DFT results

Calculations on TiVMo₂O₆ (R3) with r2SCAN+U yield a Pugh's ratio B/G of 2.57, a longitudinal elastic wave velocity (v_l) of 7.20 km/s, a transverse elastic wave velocity v_t of 3.64 km/s, a mean acoustic wave velocity of 4.08 km/s, a T_Debye of 542 K and a minimum lattice thermal conductivity κ_min of 1.6 W/mK.

With r2SCAN+rVV10, we obtain for C18H32N4O4 (P-1) an electron DOS effective mass of 11 m₀, an effective density of states for electrons at room temperature of 9.4e+20 cm^-3, an energy separation to the next conduction band of 0.10 eV, a hole effective mass of 11 m₀, a density of states effective mass of holes of 14 m₀ and a valence band effective density of states N_v at room temperature of 1.3e+21 cm^-3.

With r2SCAN, we obtain for Ba2SrCaPt (P4/mmm) an avg. Bader vol. (Ba) of 38.7 Å^3, an avg. Bader vol. (Sr) of 31.5 Å^3, an avg. Bader vol. (Ca) of 82.3 Å^3 and an avg. Bader vol. (Pt) of 45.9 Å^3.

With r2SCAN, we obtain for B2 ZrOs a n(Zr 4d) per atom summed over filled states of 3.0, a centre of gravity of the occupied Zr 4d states with respect to the Fermi energy of -3.20 eV, a n(Os 5d) per atom summed over filled states of 7.0 and a centre of gravity of the occupied Os 5d states with respect to the Fermi energy of -2.93 eV.

With r2SCAN+rVV10, we obtain for LaPtSb (F4̄3m) a stiffness coefficient c11 of 168 GPa, a stiffness coefficient c12 of 59.7 GPa and a stiffness coefficient c44 of 20.0 GPa.

With r2SCAN, we obtain for BaCaGe₄ (Immm) a real part of the relative permittivity at 633 nm of 2.5 and an imaginary part of the relative permittivity at 633 nm of 8.6.

Calculations on Y₄AsPTe₂ (P2/m) with r2SCAN+rVV10 yield a stiffness coefficient c44 of 64.2 GPa, a stiffness coefficient c55 of 63.1 GPa, a stiffness coefficient c66 of 51.5 GPa, a stiffness coefficient c15 of -21.5 GPa, a stiffness coefficient c25 of 22.1 GPa and a stiffness coefficient c35 of 0.4 GPa.

With r2SCAN+U, we obtain for Cs3CoF5 (I4/mcm) an enthalpy of formation of -2.73 eV per atom.

Calculations on Y8PtIn2 (C2/m) with r2SCAN yield a width of the photon-energy range with hyperbolic dispersion of 0.00 eV and a ⟨ε_2^inter⟩ (800–2500 nm) of 36.

With r2SCAN, we obtain for InClF2 (P42/mnm) a hole effective mass in the ab plane of 1.6 m₀.

With r2SCAN, we obtain for K2TlPuO6 (Fm-3m) a first-neighbor distance r(Pu–O) of 1.99 Å, a first-neighbor distance r(Tl–O) of 2.24 Å and a first-neighbor distance r(K–O) of 2.99 Å.

With r2SCAN, we obtain for CaMg₃GeN₄ (I4₁/a) an enthalpy of formation of -0.90 eV per atom.

With r2SCAN+rVV10 shifted to the HSE06 gap, we obtain for Ce₃ScO₄Br₄ (Amm2) a n (E ∥ a, λ = 589 nm) of 2.01, a refractive index for 589 nm light polarised parallel to the b-axis of 2.02 and a n (E ∥ c, λ = 589 nm) of 1.94.

Calculations on K₂Ag₂ZrSe₄ (C222) with r2SCAN+rVV10 shifted to the HSE06 gap yield a calculated optical absorption onset relative to E_g of 0.43 eV, a photon energy at which the direct absorption coefficient reaches 10 μm⁻¹ of 3.30 eV, a 589 nm absorption coefficient due to k-conserving transitions of 0.00 per μm and a photovoltaic efficiency limit of a 0.5 μm film from direct optical transitions of 6.1 %.

Calculations on MnPaPu₂O₈ (P1̄) with HSE06 yield a calculated smallest valence-to-conduction band separation at the same k-point of 2.72 eV.

Calculations on K₃Mg₂PdF₉ (P3̄m1) with HSE06 yield a calculated smallest valence-to-conduction band separation at the same k-point of 4.26 eV.